Simulation summary

HfCoGe2 [Pbam]; DFT-PBEsol; magnetization M 0.00 μB per atom
monoclinic GeAs [C2/m]; optB86b-vdW; magnetization M 0.00 μB per atom